{"formula": "aqueous Si-O scission with H3PO4 as the etching species (Si(OH)2F-OSi(OH)3 cluster for SiO2)", "case": "microsolvated with 1 extra H2O, 1 mol·L⁻¹ etchant, associative (via adduct)", "xc": "r²SCAN-D4/SMD//B3LYP-D4", "remark": "this method missed its lab check", "Gibbs energy of the reactant complex relative to the separated reactants (25 °C) [kJ/mol]": -7.4, "Gibbs energy of the first intermediate relative to the separated reactants (adduct, 25 °C) [kJ/mol]": 14.3, "Gibbs energy of the second transition state relative to the separated reactants (H transfer, 25 °C) [kJ/mol]": 41.5, "Gibbs energy of the second intermediate relative to the separated reactants (adduct, 25 °C) [kJ/mol]": 45.9, "Gibbs energy of the third transition state relative to the separated reactants (Si-O breaks, 25 °C) [kJ/mol]": 49.9, "Gibbs energy of the product complex relative to the separated reactants (25 °C) [kJ/mol]": 13.9}
{"formula": "the reaction Ta(CH3)(NH3)Cl2* → Ta(NH3)Cl2* + CH3* on N-terminated ε-TaN(10-11)", "xc": "optB88-vdW//rev-vdW-DF2", "remark": "the same calculation in rev-vdW-DF2 missed its lab check", "activation barrier from the adsorbed reactant [eV]": 0.58}
{"formula": "clean InP(110)", "case": "neutral Si atom on In's site, 1.47 nm² cell", "xc": "rev-vdW-DF2//r²SCAN+rVV10", "remark": "r2SCAN+rVV10 missed its lab check; may include the trapping of the dopant's carrier", "segregation energy from the sixth atomic layer to the top atomic layer (negative if favourable) [eV]": -0.47, "segregation energy from the sixth atomic layer to the second atomic layer (negative if favourable) [eV]": -0.48, "segregation energy from the sixth atomic layer to the third atomic layer (negative if favourable) [eV]": -0.31, "segregation energy from the sixth atomic layer to the fourth atomic layer (negative if favourable) [eV]": -0.05}
{"formula": "amorphous InGaO_x (In/Ga = 3/1)", "case": "In atom (bonded to 6 O; 3.87 Å from the defect) at an O vacancy holding two H (charge 0; as two H on metals; the missing O was bonded to 3 In and 1 Ga; nearest metals Ga at 2.1 Å, In at 2.2 Å, In at 2.2 Å, In at 2.3 Å and In at 3.6 Å)", "xc": "r2SCAN", "remark": "not checked against measurements; a learned potential made the glass; with the core hole its sign may differ", "initial-state In 1s binding-energy shift (relative to its element's mean in the defect-free film) [eV]": -0.49, "initial-state In 1s binding-energy shift (relative to the same atom without the defect) [eV]": -0.15}
{"formula": "niobium diboride", "sg": "#191", "case": "Os diffusion by exchange with a vacancy, substitutional on the Nb site, paired with V_Nb", "xc": "r2SCAN", "Bader charge of Os (in the lowest state) [e]": 0.08, "magnetic moment of Os (in the lowest state) [μB]": 0, "relaxation volume (in the lowest state) [Å³]": -4.9, "shortest Os-B distance (in the lowest state) [Å]": 2.15}
{"formula": "cubic Y2O3", "sg": "Ia-3", "case": "Ti on Y's site, on the Y site with 6 O neighbours at a mean 2.28 Å, net spin 1 μB at charge +2 and 0 μB at charge +1, in a metastable form at charge +1", "xc": "DD-r²SCAN", "remark": "such values missed their lab check", "effective phonon energy (charge +2, along the +2/+1 configuration coordinate) [meV]": 30, "relaxation energy (charge +1, from the geometry of charge +2) [eV]": 1.50, "Huang Rhys factor (charge +1, from the geometry of charge +2)": 43, "effective phonon energy (charge +1, along the +2/+1 configuration coordinate) [meV]": 31, "emission width at 0 K (electron capture at charge +2) [eV]": 0.52}
{"formula": "V_O+H near the SiO2/4H-SiC polar-face interfaces", "case": "2.6 Å into the amorphous SiO2 from interface 1, the Si face (0001) of 4H-SiC against SiO2", "xc": "TASK", "remark": "one site in one model; the passivant doesn't stay bonded at the defect; the same calculation in HSE06 missed its lab check", "transition level above valence band of 4H-SiC (+1/0) [eV]": 0.90, "transition level above valence band of 4H-SiC (0/-1) [eV]": 2.16}
{"formula": "gaseous IrOCl(CO)2", "xc": "r²SCAN-D4//ωB97X-D3(BJ)", "remark": "a ground state's spin is unsure; strong spin-orbit coupling is left out", "energy of the singlet relative to the triplet [kJ/mol]": -8.5}
{"formula": "surface reaction CH3OH* → CH3* + OH* on Ru(0001) precovered with 1.9 (Cp)/nm²", "case": "supercell area of 1.59 nm²", "xc": "RPBE//rev-vdW-DF2", "remark": "the clean surface's cell may differ in width", "energy of the transition state less that on the clean surface, both relative to the gas [eV]": 0.22}
{"formula": "Ir(111), with a quarter layer of O in fcc hollows (2×2)", "case": "band of the skeletal bend at C bonded to three C and Ru (mixed with the skeletal bend at CH2 bonded to two C; the highest in wavenumber of 4 such; one mode per cell) at the reacting site after the step Ru(EtCp)2 → C14H17Ru* + H* (Ru(EtCp)2 dissociates at a C-H bond of an ethyl's CH3), 1.0 nm² surface cell", "xc": "r²SCAN+rVV10", "remark": "not checked against measurements; the product may have lower forms", "infrared intensity (per cell, field normal to the surface) [km/mol]": 0.0}
{"formula": "Ag(111) (clean surface)", "case": "ordered monolayer of the phosphonic acid C6H7O3P (R-PO(OH)2 → RPO3H* + ½ H2, R = phenyl), 3.97 molecules/nm², 2 per cell", "xc": "r²SCAN+rVV10 on rev-vdW-DF2 geometries", "remark": "not checked against measurements", "reaction energy per molecule (from the uncoated surface and the gas, negative if favourable) [eV]": -1.71, "work function of the uncoated surface [eV]": 4.55}
{"formula": "amorphous HfO2 with 6.7 OH per nm²", "case": "reaction O-H* + HfCp(NMe2)3 → O-Hf(C5H5)(NMe2)2* + HNMe2 (first ligand exchange), 1.19 nm² cell", "xc": "r²SCAN+rVV10", "remark": "not checked against measurements; includes a rearrangement of the surface; one patch of a glass that a learned potential made", "adsorption energy before reaction (negative if bound) [eV]": -1.66}
{"formula": "reaction Co(iPr-amd)2* → Co(iPr-amd)* + iPr-amd* on Co/Si-terminated CoSi(100) precovered with 1.9 N(CH3)2 per nm²", "case": "1.56 nm² cell, iPr-amd: N,N'-diisopropylacetamidinate", "xc": "optB88-vdW//rev-vdW-DF2", "remark": "the same calculation in rev-vdW-DF2 missed its lab check on clean surfaces' barriers; the barrier may be far too high, as the path may not begin at the reactant's lowest pose; the surface itself rearranges; the layer rearranges into a higher form than its reference, and a lower one may exist; the clean surface was searched harder than the layer; only an estimate, as no saddle converged; the clean surface's value is doubtful; it binds differently on the clean surface", "energy of the transition state less that on the clean surface, both relative to the gas [eV]": 3.52}
{"formula": "4H-carborundum", "case": "pair made of a vacant Si site and a substitutional S impurity at the C site, 4H host, defect charge -1, C1 with pseudo-Cs symmetry", "xc": "HSE06 at r²SCAN's lattice", "mean distance from S to 3 Si neighbours (for the defect's S) [Å]": 2.174}
{"formula": "beta-trisilicon tetranitride", "case": "substitutional Tc impurity at the Si site, charge -2, spin 1/2, about C1 symmetry, nucleus: Tc with 5 N at 1.96 to 2.45 Å, part of the defect and with the most spin", "xc": "PBEsol on HSE06 geometries", "remark": "transition-metal guests' couplings missed their lab check; the orbital term is left out, and may be large", "isotropic ⁹⁹Tc hyperfine coupling a [MHz]": -143, "axial ⁹⁹Tc hyperfine coupling b (A∥ = a + 2b) [MHz]": -111}
{"formula": "alpha-aluminum(III) oxide", "sg": "#167", "case": "pair made of a substitutional Zn impurity at the Al site and a substitutional Ga impurity at the Al site, defect charge 0, electron spin 1/2, point symmetry ~C1", "xc": "HSE06", "remark": "HSE06, which gave the structure, may spread the hole too far", "net spin on all the Al atoms [electrons]": -0.02, "net spin on all the Ga atoms [electrons]": 0.00, "net spin on all the O atoms [electrons]": 0.96, "net spin on all the Zn atoms [electrons]": 0.06}
{"formula": "N2H4 on the (100) surface of rhodium", "xc": "rev-vdW-DF2", "shortest bond from adsorbate N to surface Rh [Å]": 2.15, "N-H bond length within the adsorbate [Å]": 1.03, "N-N bond length within the adsorbate [Å]": 1.46}
{"formula": "hexagonal 2H-WSe2 (P63/mmc) with W sites 4.17% occupied by Fe (6.7×10²⁰ dopants/cm³)", "case": "layered bulk, ordered neutral dopant array, undoped-host r2SCAN+rVV10 cell, -6m2 site, no SOC", "xc": "TASK on r²SCAN+rVV10 geometries", "remark": "not checked against measurements; another form is close in energy, and other methods may prefer it; the valence band edge is ill-defined", "calculated mean energy of the majority-spin impurity band in the gap (above the valence band edge) [eV]": 0.71, "calculated bottom of the majority-spin impurity band in the gap (above the valence band edge) [eV]": 0.57, "calculated top of the majority-spin impurity band in the gap (above the valence band edge) [eV]": 0.93, "filling of the majority-spin impurity band in the gap [%]": 0.0, "share on Fe of the majority-spin impurity band in the gap [%]": 4, "share on Fe's neighbors of the majority-spin impurity band in the gap [%]": 13}
{"formula": "surface reaction AlHCl2_ads → AlHCl_ads + Cl_ads on RuAl(110), Al/Ru termination", "xc": "harmonic transition-state theory on optB88-vdW//rev-vdW-DF2", "remark": "the same calculation in rev-vdW-DF2 missed its lab check on barriers", "log10 of the forward rate constant in s⁻¹ (200 °C)": 10.9, "log10 of the forward rate constant in s⁻¹ (300 °C)": 11.3, "log10 of the forward rate constant in s⁻¹ (400 °C)": 11.5, "log10 of the backward rate constant in s⁻¹ (300 °C, per site at unit coverages)": 10.2, "log10 of the reaction probability per collision from the gas (300 °C)": 0.0}
{"formula": "wurtzite gallium mononitride", "case": "interstitial Mo, charge +2, spin 1, about Cs symmetry, nucleus: Mo with 6 N at 2.08 to 2.43 Å and 5 Ga at 2.31 to 2.69 Å, part of the defect and with the most spin", "xc": "PBEsol on HSE06 geometries", "net spin on the atom (in its Voronoi cell) [electrons]": 1.334}
{"formula": "p(2×2) asymmetric-dimer reconstruction of bare Ge(100)", "case": "etch step CF4(g) → CF3 (on 1 Ge) + F (on 1 Ge) (CF4 breaking its C-F bond), 1.28 nm² supercell", "xc": "RPBE//r²SCAN+rVV10", "remark": "not checked against measurements", "energy of the same dissociation (from the separated reactants to its lowest product found, which may be bonded otherwise than in the equation) [eV]": -1.05}
{"formula": "Ni(111) (clean surface)", "case": "ordered monolayer of the alkyne C14H26 (R-C≡CH → RCC* + ½ H2, R = dodecyl), 5.5 molecules/nm², 2 per cell", "xc": "rev-vdW-DF2", "remark": "this kind of calculation missed its lab check", "monolayer thickness (from the uncoated surface's top atom to the molecules', not counting H) [Å]": 16.1}
{"formula": "the gas-phase silylation Ru(CH2CHCH2)2(cod) + SiH4 → Ru(CH2CHCH2)(SiH3)(cod) + CH3CHCH2", "case": "cod: 1,5-cyclooctadiene", "xc": "ωB97X-D3(BJ)", "reaction entropy at 298 K and 1 bar [J/(mol K)]": 69.4, "zero-point contribution to the reaction enthalpy [kJ/mol]": -0.8}
{"formula": "SiH2I adsorbed on Si-terminated CoSi2(111) precovered with 5.4 Co per nm²", "case": "supercell area of 1.12 nm²", "xc": "RPBE//rev-vdW-DF2", "remark": "the same calculation in rev-vdW-DF2 missed its lab check on clean surfaces", "formation energy (against SiH4(g), HI(g) and H2(g)) [eV]": -2.65, "change in adsorption energy from the clean surface (positive if weaker) [eV]": -1.56}
{"formula": "Cu_5/Si(100)-p(2×2), clean, asymmetric dimers", "case": "most favorable adsorption geometry found, cluster unreacted with the surface", "xc": "rev-vdW-DF2", "remark": "the same calculation in r2SCAN+rVV10 missed its lab check; may include a change of the surface itself; an atom lies within the surface; includes the cost of raising sunken adatoms to the surface; the intact adatom is only metastable; rests on an intact structure that is metastable against reacting with the surface", "binding energy per atom against isolated adatoms (positive if bound) [eV]": 0.21, "energy to detach one atom as an isolated adatom [eV]": 0.28}
{"formula": "bare TiN(100)", "case": "C atom (in C4H10Al; bonded to 3 H and C; one of 2 alike) of the adsorbed product of the step AlEt3 → AlEt2* + Et*, coverage 0.86 per nm²", "xc": "PBEsol ΔSCF on r²SCAN+rVV10 geometries", "remark": "not checked against measurements; the product may have lower forms; the hole is probably overscreened in this small cell", "core-level C 1s binding-energy shift (relative to C bonded to 3 H and C in gaseous AlEt3, after adding the adsorbate-free surface's work function) [eV]": -2.10}
{"formula": "amorphous In-Ga-Zn oxide (In:Ga:Zn = 2:1:1)", "case": "O atom (bonded to 1 In, 2 Ga and 1 Zn; 3.15 Å from the defect) at interstitial H (charge -1; as H on metal; nearest metals In at 1.8 Å, In at 2.1 Å, In at 2.8 Å, Ga at 3.1 Å and In at 3.2 Å)", "xc": "LAK on r²SCAN geometries", "remark": "such values missed their lab check; a learned potential made the glass; usually not the lowest form at this charge", "quadrupole coupling C_Q of ¹⁷O [MHz]": 2.70}
{"formula": "short-circuit capacitor model of (001) HfO2 in the monoclinic P21/c structure, contacted on both sides by RuO2(100) with O termination", "case": "8 cation planes thick, clamped to the polar phase's lattice, twofold axis a along the polar phase's long axis, rutile RuO2 strained to fit the film, single domain, at the wider of its two interfaces", "xc": "r²SCAN+rVV10", "remark": "not checked against measurements; an electrode reconstructed; an interface reacted; the film reconstructed here", "areal density of contacts from the film's O to the electrode's Ru [per nm²]": 6.4, "shortest length of contacts from the film's O to the electrode's Ru [Å]": 1.88, "mean length of contacts from the film's O to the electrode's Ru [Å]": 1.99, "areal density of contacts from the film's Hf to the electrode's O [per nm²]": 10.2, "shortest length of contacts from the film's Hf to the electrode's O [Å]": 2.08, "mean length of contacts from the film's Hf to the electrode's O [Å]": 2.26}
{"formula": "alpha-quartz silicon(IV) oxide", "sg": "#154", "case": "pair made of interstitial Cu and a substitutional S impurity at the O site, charge 0, spin 1/2, about C1 symmetry, nucleus: S with 2 Si at 2.04 to 2.42 Å and 1 Cu at 2.22 Å, part of the defect, 2.22 Å from the atom with the most spin", "xc": "PBEsol on HSE06 geometries", "remark": "this charge is never the stable one; the isotropic part lacks core polarization", "isotropic ³³S hyperfine coupling a [MHz]": 69.4, "axial ³³S hyperfine coupling b (A∥ = a + 2b) [MHz]": 22.9}
{"formula": "niobium(III) nitride", "sg": "#225", "case": "under equibiaxial tensile strain in the (111) plane, relaxed along the normal", "xc": "PBEsol", "remark": "not checked against measurements; in r2SCAN the structure is unstable, or nearly so, even before it's strained; earlier instabilities weren't tested", "ideal biaxial strength (first peak of the true stress) [GPa]": 36.2, "engineering biaxial strain at the peak stress [%]": 13}
{"formula": "Al(C2H5)2(Cp)* → Al(C2H5)(Cp)* + C2H5* on the Al/Rh-terminated RhAl(110) surface", "xc": "harmonic transition-state theory on optB88-vdW//rev-vdW-DF2", "remark": "the same calculation in rev-vdW-DF2 missed its lab check on barriers; an adsorbate's ring lies on the surface, and has nearly left its metal", "log10 of the forward rate constant in s⁻¹ (200 °C)": 10.4, "log10 of the forward rate constant in s⁻¹ (300 °C)": 10.8, "log10 of the forward rate constant in s⁻¹ (400 °C)": 11.2, "log10 of the backward rate constant in s⁻¹ (300 °C, per site at unit coverages)": 7.9}
{"formula": "single Ir-for-W substitution 5.1 Å under the terminating Si plane of tetragonal WSi2(112)", "xc": "rev-vdW-DF2", "height of Ir above the clean surface's top atoms [Å]": -5.10, "displacement of Ir from the lattice site [Å]": 0.02, "distance from Ir to the nearest Si [Å]": 2.63, "distance from Ir to the nearest W [Å]": 3.16, "Bader charge of Ir [e]": -1.12, "largest displacement of a host atom [Å]": 0.14}